Crystal	Symmetry	Case	Functional	Result
EuPt2Ge2	#14	-	PBE+U	largest atomic spin magnetic moment 6.710 Bohr magnetons
PbSiGe2	Ima2	Ima2 order	PBEsol	near-Fermi-level density of states (DOS, window half-width ≈ 0.4 eV) 0.156 states/eV per atom; energy relative to the P-4m2 ordering 10.98 meV per atom